Q: What does r2SCAN+rVV10 with HSE06 band edges give for Pb at the Ga position in GaSb (at the chemical-potential limit giving the lowest formation energy, Δμ(Pb) = -0.07 eV, Δμ(Ga) = -0.42 eV (elemental references)) (remark: an unsure finite-size correction; not checked against measurements)?
A: The E_form at the VBM (q = +1) is 0.47 eV, the E_form at the VBM (q = 0) is 1.28 eV, the E_form at the VBM (q = -1) is 2.24 eV and the formation energy (EF = Eg/2) is 0.91 eV.

Q: What does r2SCAN+rVV10 with HSE06 band edges give for Pt at the Zn position in ZnTe (at the chemical-potential limit giving the lowest formation energy, Δμ(Pt) = -0.55 eV, Δμ(Zn) = -0.7 eV (elemental references)) (remark: not checked against measurements)?
A: The E_form at the VBM (q = 0) is 1.93 eV, the E_form at the VBM (q = -1) is 2.99 eV, the E_form at the VBM (q = -2) is 4.73 eV and the formation energy (EF = Eg/2) is 1.83 eV.

Task: estimate the HSE result for Pd in an interstitial position in alpha-Ga2O3 in No. 167 (chemical potentials referenced to the elemental phases) (remark: a lower state may be missing; the guest may have taken a host atom's site; a hybrid suits this metal reservoir poorly; not checked against measurements).
Answer: E_form at the VBM (q = +4) -3.95 eV

Q: What does r2SCAN with HSE06 band edges give for K in an interstitial position in α-quartz GeO2 in No. 152 (growth conditions chosen to minimise the dopant's formation energy, K chemical potential -2.28 eV referenced to the element) (remark: a lower state may be missing; not checked against measurements)?
A: The E_form at the VBM (q = +1) is -2.22 eV and the formation energy (EF = Eg/2) is 0.52 eV.

Task: estimate the r2SCAN with HSE06 band edges result for C in an interstitial position in cubic MgZn7Se8 in No. 216 (chemically ordered alloy, growth conditions giving the lowest formation energy, Δμ(C) = 0 eV with respect to elemental C) (remark: a lower state may be missing; not checked against measurements).
Answer: E_form at the VBM (q = +3) 3.98 eV, E_form at the VBM (q = +2) 3.95 eV, E_form at the VBM (q = +1) 4.38 eV, E_form at the VBM (q = 0) 5.39 eV, E_form at the VBM (q = -1) 7.38 eV and E_form at the VBM (q = -2) 9.95 eV

Task: estimate the HSE result for K at the Al position in monoclinic GaAl7N8 in No. 8 (alloy with ordered site occupancy, 2a crystallographic site with 4 adjacent nitrogen atoms, 1.90 Å away on average, μi set to the energy per atom of each pure element) (remark: not checked against measurements).
Answer: E_form at the VBM (q = +2) 8.34 eV and E_form at the VBM (q = +1) 8.83 eV

Q: What does r2SCAN with HSE06 band edges give for Al on Sc's site in cubic Sc2O3 in Ia-3 (on the 8a site with 6 O neighbours at a mean 2.12 Å, in the growth that favours it most, with chemical potentials relative to the elements of -6.63 eV for Al and -8.01 eV for Sc) (remark: not checked against measurements)?
A: The E_form at the VBM (q = +2) is -0.28 eV.

Task: estimate the r2SCAN with HSE06 band edges + a hydrogenic model with r2SCAN's band mass result for K on Pb's site in tetragonal PbTiO3 in P4mm (in the growth that favours it most, with chemical potentials relative to the elements of -2.38 eV for K and -1.39 eV for Pb) (remark: not checked against measurements).
Answer: E_form at the VBM (q = 0) 1.10 eV

Q: What does r2SCAN+rVV10 with HSE06 band edges give for Pd at the Ge position in triclinic Ge4Se3S in No. 2 (ordered alloy, 2i site with mixed 1 S / 2 Se coordination, mean neighbour distance 2.53 Å, growth regime giving the lowest formation energy, Pd and Ge chemical potentials of -0.94 and 0 eV referenced to the elemental phases) (remark: not checked against measurements)?
A: The E_form at the VBM (q = 0) is 1.63 eV, the E_form at the VBM (q = -1) is 2.19 eV, the E_form at the VBM (q = -2) is 2.87 eV and the formation energy (EF = Eg/2) is 1.42 eV.

Task: estimate the HSE result for K at the Al position in monoclinic ScAl7N8 in No. 8 (alloy with ordered site occupancy, 2a crystallographic site with 4 adjacent nitrogen atoms, 1.91 Å away on average, μi set to the energy per atom of each pure element) (remark: not checked against measurements).
Answer: E_form at the VBM (q = +2) 7.49 eV and E_form at the VBM (q = +1) 7.92 eV

Task: estimate the r2SCAN with HSE06 band edges result for Fe at the C position in orthorhombic Si2CN4 in No. 41 (Δμ_Fe = -0.31 eV, Δμ_C = 0 eV, relative to the elemental phases) (remark: the host itself is unstable; the chemical potentials are unsure; not converged with the cell's size; an unsure finite-size correction; not checked against measurements).
Answer: E_form at the VBM (q = -3) 16.31 eV and E_form at the VBM (q = -4) 22.66 eV

Q: What does HSE give for interstitial Zn in α-GeSe in Pnma (with the pure elements as reservoirs) (remark: a lower state may be missing; not checked against measurements)?
A: The E_form at the VBM (q = +2) is -0.52 eV.